Calculated properties

* orthorhombic ordered Hf0.5Ti0.5WO4 (space group Cmmm, no. 65), ε_[001] = +1%, uniaxial: DFT (PBEsol) computed bandgap 0.00 eV
* cubic ordered Ge0.5Si0.5 (space group Fm-3m, no. 225): CHGNet 0.3.0 (machine-learned potential) longitudinal sound speed in the polycrystalline material 5.172 km/s, shear sound speed (polycrystalline) 2.152 km/s, θD from the mean sound velocity 279.1 K
* rock-salt cerium monoxide, -1.5% (111) biaxial strain, out-of-plane dimension fixed: SevenNet-0 (machine-learned potential) lowest q = 0 optical phonon frequency ν_opt (minus sign if imaginary) 282.2 cm^-1
* trigonal ordered PtS1.4Se0.6 (space group P3m1, no. 156), ε_[1-100] = +1.6%, uniaxial: rev-vdW-DF2 cell length a 3.677 Å, lattice constant c 24.52 Å, theoretical density 8.396 g cm⁻³, mean distance to the closest neighbouring atom 2.443 Å, shortest S nearest-neighbour distance 2.417 Å, maximum first-shell bond length around sulfur 2.441 Å
* Zn5S4Se (space group Cm): Stillinger-Weber (force field) volume per atom 20.5 Å³ per atom
* orthorhombic MnRh3Pd3P4 (space group Amm2, no. 38): DFT (PBE) highest spin moment of any atom 3.760 Bohr magnetons
* tetragonal CoRuAl2 (space group P4/mmm, no. 123), ε_[001] = -3%, uniaxial: DFT (PBEsol) cell length a 2.941 Å, lattice constant c 5.619 Å, theoretical density 7.309 g cm⁻³, mean distance to the closest neighbouring atom 2.499 Å, shortest Ru nearest-neighbour distance 2.531 Å, maximum first-shell bond length around ruthenium 2.531 Å
* W3TaS8 (space group P-6m2): PBE+D3(BJ) density of states within about 0.4 eV of the Fermi energy 0.173 states/eV per atom